We ran r2SCAN+U and HSE06 on RhFeTeO6 [P42nm] (remark: signs depend on the cell's orientation) and found that its piezoelectric stress coefficient e15 is 0.34 C/m2, its piezoelectric stress coefficient e31 is 0.34 C/m2 and its piezoelectric stress coefficient e33 is -0.51 C/m2.
We ran GGA-PBEsol on Zr2CrS4 [C2/m] and found that its 300 K current-weighted mean free path of conduction electrons is 2.6 nm and its absolute spin polarisation of the current is 0.0 %.
When In6Ca2BaO12 [P-6] is calculated with r²SCAN, the Ba-projected ⟨ωph⟩ is 104 1/cm, the Ca-projected ⟨ωph⟩ is 225 1/cm, the In-projected ⟨ωph⟩ is 174 1/cm and the O-projected ⟨ωph⟩ is 396 1/cm.
When fluorosulphuric acid [P212121] is calculated with r2SCAN and r2SCAN+rVV10, the high-frequency dielectric constant ε∞ is 2.13, the vibrational part of the static dielectric constant is 1.38, the refractive index (RI) is 1.46, the double refraction is 0.111, the normal-incidence reflectivity from ε∞ is 0.035 and the electronic dipole polarizability is 4.65 Å³ per formula unit.